Simulation summary

r²SCAN gives YNiPdSn (F-43m) a mean Bader atomic volume of yttrium of 14.0 Å³, a mean Bader atomic volume of nickel of 16.6 Å³, a mean Bader atomic volume of palladium of 20.3 Å³ and a mean Bader atomic volume of tin of 21.5 Å³.
r²SCAN gives Hf3Ag2 (I4/mmm) a mean Bader atomic volume of hafnium of 19.7 Å³ and a mean Bader atomic volume of silver of 20.2 Å³.
r2SCAN+rVV10 predicts that Fr3Br2Cl (P-3m1, No. 164) has a mean Bader atomic volume of francium of 45.9 Å³, a mean Bader atomic volume of bromine of 48.2 Å³ and a mean Bader atomic volume of chlorine of 40.0 Å³.
r²SCAN gives Ta3VW6 (P21/m) a mean Bader atomic volume of tantalum of 14.4 Å³, a mean Bader atomic volume of vanadium of 10.4 Å³ and a mean Bader atomic volume of tungsten of 18.0 Å³.
r²SCAN predicts that Ag2As3Se6 (C2/m) has a mean Bader atomic volume of silver of 18.8 Å³, a mean Bader atomic volume of arsenic of 17.2 Å³ and a mean Bader atomic volume of selenium of 26.3 Å³.
r2SCAN+U predicts that MgFeF4 (C2/c, No. 15) has a mean Bader atomic volume of magnesium of 4.6 Å³, a mean Bader atomic volume of iron of 9.9 Å³ and a mean Bader atomic volume of fluorine of 13.2 Å³.
r²SCAN predicts that Ca2Zn3InGa4 (P-4m2) has a mean Bader atomic volume of calcium of 14.7 Å³, a mean Bader atomic volume of zinc of 19.0 Å³, a mean Bader atomic volume of indium of 23.3 Å³ and a mean Bader atomic volume of gallium of 22.0 Å³.
r2SCAN+rVV10 gives C22H24O16Sm2 (P-1, No. 2) a mean Bader atomic volume of samarium of 14.5 Å³, a mean Bader atomic volume of hydrogen of 5.0 Å³, a mean Bader atomic volume of carbon of 8.8 Å³ and a mean Bader atomic volume of oxygen of 15.8 Å³.